Simulation summary

When the gas-phase dissociation Zr(CH2tBu)Cl3 → ZrCl3 + CH2tBu is calculated with r2SCAN-D4//ωB97X-D3(BJ) (remark: not checked against measurements), the bond strength (BDE, 0 K) is 2.72 eV.

We ran PBE0-D3(BJ)//ωB97X-D3(BJ) on cleavage of the CF<sub>3</sub>CO<sub>2</sub>–H bond in gas-phase CF<sub>3</sub>COOH (parent molecule: trifluoroacetic acid) (remark: not checked against measurements) and found that its bond strength (BDE, 0 K) is 4.59 eV.

When the gas-phase dissociation SiH(NEt2) → Si(NEt2) + H is calculated with ωB97M-V//ωB97X-D3(BJ) (remark: not checked against measurements), the bond strength (BDE, 0 K) is 3.27 eV.

When the gas-phase dissociation BMe2(OSiMe3) → BMe2 + OSiMe3 is calculated with B2GP-PLYP-D3(BJ)//ωB97X-D3(BJ) (remark: not checked against measurements), the bond strength (BDE, 0 K) is 6.44 eV.

We ran r2SCAN-D4//ωB97X-D3(BJ) on the gas-phase dissociation CuH(acac) → Cu(acac) + H (acac: acetylacetonato) (remark: not checked against measurements; the double hybrid and the other functionals disagree) and found that its bond strength (BDE, 0 K) is 2.25 eV.

When the gas-phase dissociation MoCpMe(CO) → MoCp(CO) + CH3 is calculated with PBE0-D3(BJ)//ωB97X-D3(BJ) (remark: not checked against measurements; a ground state's spin is unsure), the bond strength (BDE, 0 K) is 2.39 eV.

We ran ωB97M-V//ωB97X-D3(BJ) on the Bi + Cl dissociation channel of the isolated BiCl molecule (remark: not checked against measurements) and found that its bond strength (BDE, 0 K) is 3.13 eV.

When the gas-phase dissociation MoOCl(NMe2) → MoO(NMe2) + Cl is calculated with r2SCAN-D4//ωB97X-D3(BJ) (remark: not checked against measurements; a ground state's spin is unsure), the bond strength (BDE, 0 K) is 4.47 eV.

When cleavage of the SiCl<sub>3</sub>–SiHCl<sub>2</sub> bond in gas-phase Si<sub>2</sub>HCl<sub>5</sub> (parent molecule: pentachlorodisilane) is calculated with ωB97M-V//ωB97X-D3(BJ) (remark: not checked against measurements), the bond strength (BDE, 0 K) is 3.32 eV.

We ran PBE0-D3(BJ)//ωB97X-D3(BJ) on the gas-phase dissociation TiF(OH)3 → TiF(OH)2 + OH (remark: not checked against measurements) and found that its bond strength (BDE, 0 K) is 4.41 eV.

We ran PBE0-D3(BJ)//ωB97X-D3(BJ) on cleavage of the AsCl–Cl bond in gas-phase AsCl<sub>2</sub> (remark: not checked against measurements) and found that its bond strength (BDE, 0 K) is 3.21 eV.

When the gas-phase dissociation Si(vinyl)Cl2 → Si(vinyl)Cl + Cl is calculated with B2GP-PLYP-D3(BJ)//ωB97X-D3(BJ) (remark: not checked against measurements), the bond strength (BDE, 0 K) is 3.23 eV.